Calculated properties

rhombohedral RbScTe₂ (R-3m), (11-20) slab, 10.6-Å-thick slab
functional: HISS
computed smallest valence-to-conduction band gap at the same k-point: 2.107 eV